{"formula": "CsBr3", "sg": "R-3m", "xc": "GGA-PBEsol", "V/N [A^3/atom]": 36.2}
{"formula": "LaYPS(11-20)", "sg": "R3m", "case": "film thickness 8.1 Å", "xc": "r²SCAN+D3(BJ)+SOC", "work function φ [eV]": 2.77}
{"formula": "V3SnO8", "sg": "P2", "case": "Bi substituting for V (site 2 of 3), 1 in 6", "xc": "r2SCAN meta-GGA", "ΔE_sub [eV]": 4.31}
{"formula": "HfZrNbS6", "case": "neutral Nb on the Zr site in a sheet, simulation box of 36 atoms", "xc": "r2SCAN meta-GGA", "DOS within ~0.4 eV of EF [states/eV per atom]": 0.360}
{"formula": "NaAgMnTe2", "sg": "P3m1", "xc": "r2SCAN meta-GGA", "remark": "not the ground state", "calculated largest energy gap near the Fermi level [eV]": 1.084, "calculated energy gap between occupied and unoccupied states [eV]": 1.084}
{"formula": "RhSnTe", "sg": "P21/c", "xc": "r2SCAN meta-GGA", "V/N [A^3/atom]": 22.6}
{"formula": "ordered Cd0.2Zn0.8O", "sg": "I-4", "xc": "DFT-LDA", "remark": "doubtful: it includes the strain energy of another functional's geometry", "formation enthalpy [eV per atom]": -1.57}
{"formula": "Nb8InHgAl2C4", "sg": "Imm2", "xc": "GGA-PBEsol", "V/N [A^3/atom]": 14.9}
{"formula": "In6P5As(100)", "sg": "C2", "case": "film thickness 18.8 Å", "xc": "DFT-LDA", "remark": "doubtful: it includes the strain energy of another functional's geometry", "surface energy per unit area [J/m²]": 0.77}
{"formula": "CaPtAs", "sg": "P-6m2", "case": "Sr-on-Ca substitution, 25% Sr substitution", "xc": "TPSS", "DOS within ~0.4 eV of EF [states/eV per atom]": 0.462}
{"formula": "BaZn2InSn", "case": "thin (100)-oriented layer, approximately 9 Å thick, indexed in the unit cell of the ordered structure", "xc": "vdW-DF-C09", "remark": "doubtful", "DOS within ~0.2 eV of EF [states/eV per atom]": 0.387}
{"formula": "Pb3STeSe", "sg": "C2/m", "xc": "GGA-PBEsol", "bulk modulus B [GPa]": 51}
{"formula": "ordered Ga0.5Al0.5P0.5As0.5", "sg": "P3m1", "case": "neutral Al on the P site, 36-atom host supercell, chemical potentials taken from the elemental phases", "xc": "HSE06 hybrid DFT", "remark": "doubtful: it includes the strain energy of another functional's geometry", "E_f [eV]": 4.31}
{"formula": "W", "sg": "Pm-3n", "case": "Ta at a substitutional site (12-fold site), 1 out of 32", "xc": "HSE06 hybrid DFT", "remark": "doubtful: it includes the strain energy of another functional's geometry", "ΔE_sub [eV]": 0.16}
{"formula": "ordered Ga0.5Al0.5Se0.5S0.5", "sg": "P3m1", "case": "2D slab, 2 monolayers", "xc": "rVV10", "remark": "doubtful", "electron affinity (EA) [eV]": 3.60}
{"formula": "LaZrAs(001)", "sg": "P4/nmm", "case": "film thickness 8.2 Å", "xc": "HSE06 hybrid DFT", "work function φ [eV]": 2.55}